Formula & Symmetry & System & Theory & Remark & Nearest-neighbour In–Te distance, charge state -2 [Å] & In off-site displacement, q = -2 [Å] \\
\hline
BiSbTe3 & P2/m & In on Bi's site, an ordered alloy & hybrid DFT (HSE06) & this charge state isn't settled & 3.12 & 0.04 \\